Simulation summary

| compound | system | method | mean density of states in a window of roughly ±0.2 eV centred on E_F [states/eV per atom] | average v_F [10⁵ m/s] |
|---|---|---|---|---|
| delta-hafnium nitride | uniaxially strained by -1.2% along [111] | TASK | 0.280 | 11.56 |